Computed values

Crystal, Space group, Method, Remark, Formation energy [eV/atom]
rhombohedral Hf2S3Se, No. 160, rVV10, -, -1.38
orthorhombic Ta4Ti, No. 69, MACE-MPA-0 (machine-learned potential), -, 0.03
trigonal SnHgSe, No. 156, DFT-LDA, doubtful: it includes the strain energy of another functional's geometry, -0.22
trigonal Sn3Cu5Ni4, No. 156, rMS-RPBEl, doubtful: it includes the strain energy of another functional's geometry, -0.07
orthorhombic MnRuIrMgC, No. 47, hybrid DFT (HSE06), not the ground state, -0.17
orthorhombic KCsS, No. 62, hybrid DFT (HSE06), doubtful: it includes the strain energy of another functional's geometry, -1.11
K2RuO2F4, C2/m, DFT (r2SCAN), -, -2.17
Sr3Sb2P, P-62m, SCAN, doubtful: it includes the strain energy of another functional's geometry, -1.12